First-principles data

[BEEF-vdW] monoclinic CoNiPtSi3 [Pm, no. 6]: E_f = -0.5 eV atom⁻¹
[HSE] tetragonal GeSiZr4 [P4/mcc, no. 124], neutral krypton interstitial, pure-element reservoirs, 24-atom supercell (remark: doubtful: it includes the strain energy of another functional's geometry): formation enthalpy = 9.2 eV
[HSE] monoclinic Au2Ni6Pb5Sn7 [Pm, no. 6] (remark: doubtful: it includes the strain energy of another functional's geometry): mixing energy relative to Ni3AuSn6 and Ni3AuPb6 in the R-3m structure = 17.61 meV/atom
[r²SCAN] orthorhombic GeNbPt [Pnma, no. 62]: average volume per atom = 16 Å3/atom
[r²SCAN] tetragonal Pt5SbSn [P4/mmm, no. 123], bismuth on the antimony site, 1 in every 4 substituted: lattice parameter a = 4.011 Å, cell length c = 7.733 Å, average nearest-neighbor distance at the 8-coordinate dopant site = 2.770 Å, ΔV_atom/V_atom = 1.040 %
[r²SCAN] monoclinic Ag2AuBa4 [C2/m, no. 12]: lattice parameter a = 17.22 Å, lattice constant b = 4.887 Å, cell length c = 7.123 Å, D_calc = 5.452 g/cm^3, avg. NN distance r_NN = 3.180 Å, conventional unit cell angle β = 102.1 degrees
[r²SCAN] trigonal AuBi2Ni [P-3m1, no. 164]: lattice parameter a = 4.363 Å, cell length c = 5.450 Å, D_calc = 12.45 g/cm^3, avg. NN distance r_NN = 2.747 Å, shortest interatomic distance = 2.725 Å
[PET-OMAD-S (machine-learned potential)] CdGePAs [I212121]: average volume per atom = 23 Å3/atom
[DFT-LDA] InPbClI2, Te substituting for I in a sheet, 25% Te (remark: doubtful): WF = 5.0 eV
[GAM] orthorhombic BiCuHfS4 [Imma, no. 74], titanium on the hafnium site, 1 in every 4 substituted: ΔE_sub = 1.0 eV
[HSEsol] monoclinic AuLiS2 [C2/m, no. 12], (100) face, 13.4 Å thick film: computed min. direct gap = 1.945 eV
[r²SCAN] orthorhombic CdHg2Se4Sn [Pmn21, no. 31], (010) face, 15.0 Å thick film: E_surf = 0.1 J/m^2
[r²SCAN] triclinic AlAs2Ga4N3 [P1, no. 1]: mixing energy relative to Al5N3As2 and Ga5N3As2 in the C2 structure = -20.85 meV/atom
[BEEF-vdW] orthorhombic dihafnium nitride [Pnnm, no. 58], (001) face, 9.6 Å thick film: near-Fermi-level density of states (DOS, window half-width ≈ 0.2 eV) = 0.648 states/eV per atom
[r²SCAN] rhombohedral SeSi3Te4Y8 [R-3m, no. 166]: lattice parameter a = 8.440 Å, cell length c = 21.23 Å
[r²SCAN] trigonal Ga6Ir2Rh [P-3m1, no. 164]: lattice parameter a = 4.161 Å, cell length c = 10.10 Å
[SevenNet-0 (machine-learned potential)] cubic nickel diantimonide [Pa-3, no. 205], (001) face, 9.3 Å thick film: E_surf = 0.5 J/m^2
[PBEsol+DMFT] HfNb2Ta2, thin (0001)-oriented layer, thickness t ≈ 10 Å (ordered-cell indices), V substitution at the outermost Ta sites: largest lasting magnetic moment of any d shell in the paramagnetic regime = 1.480 Bohr magnetons, maximum instantaneous local moment of a d shell = 2.402 Bohr magnetons, quasiparticle mass enhancement 1/Z = 1.774
[HSE12s] cubic AlPd [P213, no. 198]: near-Fermi-level density of states (DOS, window half-width ≈ 0.4 eV) = 0.226 states/eV per atom
[r²SCAN] half-Heusler RuSbZr: lattice parameter a = 6.314 Å
[GGA-PBEsol] hexagonal GdSn6V6 [P6/mmm, no. 191], lead on the tin site (6-fold site), 1 in every 18 substituted: near-Fermi-level density of states (DOS, window half-width ≈ 0.4 eV) = 0.659 states/eV per atom, spin polarization P close to the Fermi level = -6.04 %, cell spin magnetic moment = 20.8 Bohr magnetons, maximum spin magnetic moment on a single atom = 7.043 Bohr magnetons
[GGA-PBEsol] rhombohedral CaGa4NiPd2 [R-3m, no. 166], (10-10) face, 4.8 Å thick film: near-Fermi-level density of states (DOS, window half-width ≈ 0.2 eV) = 0.524 states/eV per atom
[HSE] orthorhombic Au6Cu5Ni [Immm, no. 71] (remark: doubtful: it includes the strain energy of another functional's geometry): E_f = 0.0 eV atom⁻¹
[GGA-PBEsol] tetragonal Mg3Ni4Sc [P4/mmm, no. 123], neutral missing nickel atom (next to 8 Mg and 6 Ni), periodic cell with 32 atoms (remark: doubtful: the average over energy may be far from the value at the Fermi level itself, and can even change the other way): near-Fermi-level density of states (DOS, window half-width ≈ 0.4 eV) = 0.536 states/eV per atom
[HSE] Cs5CuBi2 [R-3m], (11-20) surface, 9.7 Å film: computed min. direct gap = 0.434 eV
[HSE] TiNb2Ru3 [P-3m1], (11-20) surface, 6.6 Å film (remark: doubtful: it includes the strain energy of another functional's geometry): E_surf = 2.2 J/m^2
[GGA-PBEsol] orthorhombic RhTi7 [Immm, no. 71], (100) face, 4.6 Å thick film: E_surf = 2.2 J/m^2
[HSE] monoclinic AsN2S2Y6 [C2/m, no. 12], titanium on the yttrium site (site 1 of 2), 1 in every 24 substituted (remark: doubtful: it includes the strain energy of another functional's geometry): ΔE_sub = 1.7 eV
[BLYP] monoclinic Ge2La3Pt4 [C2/m, no. 12], (001) face, 16.5 Å thick film (remark: doubtful: it includes the strain energy of another functional's geometry): E_surf = 0.7 J/m^2
[GGA-PBEsol] monoclinic C3Hf2V2 [C2/m, no. 12], zirconium on the hafnium site, 1 in every 10 substituted: near-Fermi-level density of states (DOS, window half-width ≈ 0.4 eV) = 0.411 states/eV per atom
[GGA-PBEsol] cubic BHf2Ir6 [Fm-3m, no. 225]: E_f = -0.9 eV atom⁻¹
[r²SCAN] Hf2MoPd [P4/mmm], W substituting for Mo, 1 in 8: ΔE_sub = 0.4 eV